Task: estimate the DFT-HSE06 result for interstitial N near the interface of amorphous SiO2 on amorphous InGaZnO4 (1.8 Å into the amorphous InGaZnO4 from interface 2, bonded to 1 Ga + 2 O at charge +3, bonded to 1 In + 1 O + 1 Si + 1 Zn at charge -1) (remark: one site in one model; one charge is only metastable; the glass itself may hold the carrier; includes a wider rearrangement of the stack; its depth differs with its charge; this method missed its lab check; includes rebonding).
Answer: vertical level above valence band of amorphous InGaZnO4 (charge -1 to 0) 0.64 eV, relaxation energy after the vertical transition (charge -1 to 0) 2.53 eV and mass-weighted displacement ΔQ between the charge states (0/-1) 16.6 amu^½ Å